Simulation summary

Formula & Space group & System & Theory & Remark & Result \\
\hline
tetragonal Si4CGe3 & #115 & - & PBEsol & - & density of electronic states g(E) within roughly 0.4 eV on either side of the Fermi level 0.117 states/eV per atom \\
tetragonal Rh-Sn compound Rh3Sn & #139 & Ga atom occupying a Sn lattice site, 1 in 8 & PBEsol & - & density of electronic states g(E) within roughly 0.4 eV on either side of the Fermi level 1.054 states/eV per atom \\
Hf4Co7Si6 & Im-3m & Au substituting for Co (6-fold site), 1 in 14 & LDA & - & density of electronic states g(E) within roughly 0.4 eV on either side of the Fermi level 0.566 states/eV per atom \\
tetragonal InAlSe2 (indium aluminum selenide) & #140 & - & HSE06 & - & density of electronic states g(E) within roughly 0.4 eV on either side of the Fermi level 0.092 states/eV per atom \\
hexagonal Ti-Cu compound TiCu3 & #194 & Li atom occupying a Cu lattice site, 1 in 18 & HSE06 & doubtful: this method may have relaxed the cell to another structure than the given one & density of electronic states g(E) within roughly 0.4 eV on either side of the Fermi level 0.481 states/eV per atom \\
monoclinic Pd7InSb2As2 & #12 & neutral missing Pd atom (6-fold site), 48-atom cell & r2SCAN & - & density of electronic states g(E) within roughly 0.4 eV on either side of the Fermi level 0.333 states/eV per atom \\
tetragonal MgMnP (magnesium manganese phosphide) & #129 & - & PBEsol & - & density of electronic states g(E) within roughly 0.4 eV on either side of the Fermi level 0.545 states/eV per atom; spin polarization near the Fermi level -22.16 %; max. atomic spin moment m_s 1.582 μ_B \\
triclinic Ti5O9 (titanium oxide) & #2 & Mg atom occupying a Ti lattice site (site 1 of 6), 1 in 10 & r²SCAN+rVV10 & - & density of electronic states g(E) within roughly 0.4 eV on either side of the Fermi level 0.362 states/eV per atom; spin polarization near the Fermi level 45.38 %; net spin magnetisation per cell 1.998 μ_B; max. atomic spin moment m_s 0.347 μ_B \\
tetragonal Ta-Nb-Al compound Ta2NbAl9 & #139 & Fe atom occupying an Al lattice site (site 4 of 4), 1 in 36 & PBEsol & - & density of electronic states g(E) within roughly 0.4 eV on either side of the Fermi level 0.259 states/eV per atom; spin polarization near the Fermi level -14.81 %; net spin magnetisation per cell 3.459 μ_B; max. atomic spin moment m_s 2.744 μ_B \\
tetragonal Nb4NiP (niobium nickel phosphide) & #124 & neutral P on the Ni site, 24-atom cell & r²SCAN+rVV10 & - & density of electronic states g(E) within roughly 0.4 eV on either side of the Fermi level 0.732 states/eV per atom \\
tetragonal Pt-Ni-Cu-Al compound PtNi4CuAl6 & #99 & neutral Al on the Ni site (site 1 of 4), 24-atom cell & mBEEF & - & density of electronic states g(E) within roughly 0.4 eV on either side of the Fermi level 0.308 states/eV per atom \\
Ba3In2As4 & C2/m & - & PBEsol & - & density of electronic states g(E) within roughly 0.4 eV on either side of the Fermi level 0.121 states/eV per atom \\
cubic Ti-Fe-Co compound TiFeCo4 & #216 & Au atom occupying a Co lattice site, 1 in 16 & WC & doubtful & density of electronic states g(E) within roughly 0.4 eV on either side of the Fermi level 1.225 states/eV per atom; spin polarization near the Fermi level -56.71 %; net spin magnetisation per cell 27.48 μ_B; max. atomic spin moment m_s 2.791 μ_B \\
tetragonal W-Co-Ni compound WCoNi2 & #119 & neutral Ni on the W site, 32-atom cell & HSE06 & - & density of electronic states g(E) within roughly 0.4 eV on either side of the Fermi level 0.501 states/eV per atom \\
trigonal Cu-Al compound Cu2Al3 & #164 & Co atom occupying a Cu lattice site, 1 in 12 & LDA & - & density of electronic states g(E) within roughly 0.4 eV on either side of the Fermi level 0.269 states/eV per atom \\
trigonal Ni-Ag-In compound Ni4Ag3In3 & #164 & Ga atom occupying an In lattice site (11-fold site), 1 in 9 & r²SCAN+SOC & - & density of electronic states g(E) within roughly 0.4 eV on either side of the Fermi level 0.549 states/eV per atom \\